Computed values

Formula & System & Method & Remark & +1/-1 CTL referenced to the VBM of amorphous InGaZnO$_4$ [eV] \\
\hline
fluorine interstitial close to the amorphous SiO$_2$/amorphous InGaZnO$_4$ interface & 1.7 Å deep in a-InGaZnO$_4$ from interface 2, 1 Ga + 1 Zn bonded in charge state +1, 1 In + 1 Zn bonded in charge state -1 & TASK & one site in one model; one charge is only metastable; the glass itself may hold the carrier; includes a wider rearrangement of the stack; involves a charge at which the stack's own anions bond to each other; the defect moves or rebonds away from this site; its depth differs with its charge; the same calculation in HSE06 missed its lab check & -0.24 \\